Calculated properties

A dilute P solute in SnGe7 (P-43m) was studied in r2SCAN meta-GGA (remark: it replaces Sn; with a chemical potential of 0.0 eV for the replaced atom), where its solution energy E_sol (elemental solute reference) equals 0.26 eV.